First-principles data

amorphous oxide of In and Zn in the atomic ratio 1:2, O atom (neighbours Zn at 2.00 Å (which has 4 O), In at 2.12 Å (5 O), In at 2.17 Å (5 O), In at 2.42 Å (6 O); 2.68 Å from the defect) at an O vacancy (charge +2; the missing O was bonded to 2 In and 2 Zn; nearest metals Zn at 2.2 Å, Zn at 2.7 Å, In at 2.8 Å, In at 3.0 Å and Zn at 3.1 Å) by r2SCAN ΔSCF (remark: not checked against measurements; a learned potential made the glass; without the cell's charged background, about 0.2 eV higher per unit of positive charge) -> oxygen 1s core-level binding energy minus its mean value in the film without defects -0.06 eV
zinc-blende GaAs in F-43m, As on Ga's site next to Ga on As's site, charge 0, atom: Ga with 3 Ga at 2.38 to 2.39 Å and 1 As at 2.49 Å, part of the defect by r2SCAN ΔSCF (remark: such values missed their lab check, which had only other elements; one k-point can split like atoms by about 0.3 eV) -> change in gallium 2p binding energy from its perfect-crystal value -1.13 eV, initial-state component of the gallium 2p XPS chemical shift, referenced to the defect-free host -0.87 eV, final-state term of the Ga 2p CLS (referenced to the defect-free bulk) -0.26 eV